orthorhombic W2Co3Ag3 [Amm2], shear strain of +2.25% between the [100] and [001] directions
functional: PET-OMat-S (machine-learned potential)
strain energy: 1.075 meV/atom
shear stress: 1.022 GPa

InGa4N2As3 [R3m], +2.4% uniaxial strain along [11-20]
functional: r2SCAN
strain energy: 1.820 meV/atom
uniaxial normal stress (compression negative): 1.745 GPa

rhombohedral TiSnPtS6 [R3], +1% (0001) biaxial strain
functional: LDA
remark: doubtful: it relaxed to a cell whose proportions differ from the given one's by over 8%
strain energy: 2.377 meV/atom
mean in-plane stress σ∥ (positive = tensile): 1.619 GPa

stannite Ag2ZnSiSe4 [I-42m], -0.5% biaxial strain in the (001) plane
functional: SevenNet-l3i5 (machine-learned potential)
strain energy: 0.209 meV/atom
mean in-plane stress σ∥ (positive = tensile): -0.266 GPa

rhombohedral MgHg3S2Se2 [R3m], under biaxial strain of +2% in the (0001) plane, other dimensions fixed
functional: LDA
strain energy: 8.228 meV/atom
mean in-plane stress σ∥ (positive = tensile): 2.543 GPa

Pt2Al3 [P-3m1], -2% uniaxial strain along [11-20]
functional: PET-MAD-S 1.6 (machine-learned potential)
strain energy: 3.728 meV/atom
uniaxial normal stress (compression negative): -3.696 GPa

blue gold (AuIn2), under biaxial strain of +3% in the (110) plane, other dimensions fixed
functional: HISS+SOC
remark: doubtful
strain energy: 16.73 meV/atom

tetragonal CaC4O4 [I41/amd], +1.6% [100] uniaxial strain, lateral dimensions fixed
functional: CHGNet 0.3.0 (machine-learned potential)
strain energy: 0.854 meV/atom
uniaxial normal stress (compression negative): 1.166 GPa

cubic Pu4SeS3 [Pm-3m], +0.8% (001) biaxial strain
functional: PBEsol
remark: doubtful
strain energy: 1.957 meV/atom

cubic TiS2, -1% (110) biaxial strain
functional: PBEsol
strain energy: 1.598 meV/atom
mean in-plane stress σ∥ (positive = tensile): -1.172 GPa

trigonal In4NAs3 [P3m1], uniaxial [0001] strain of +3%
functional: GFN1-xTB (tight binding)
strain energy: 5.271 meV/atom
uniaxial normal stress (compression negative): 2.073 GPa

anatase (TiO2), shear strain of +2.25% between the [001] and [110] directions
functional: GFN1-xTB (tight binding)
strain energy: 0.618 meV/atom
shear stress: 0.929 GPa